Calculated properties

[r2SCAN] PdCu₅Zn₆ (space group Cmmm, orthorhombic), (010) facet, film thickness 11.4 Å: WF = 4.54 eV
[r2SCAN] Y₅TeSe₅ (space group C2/m, monoclinic), (100) facet, film thickness 12.2 Å: WF = 3.16 eV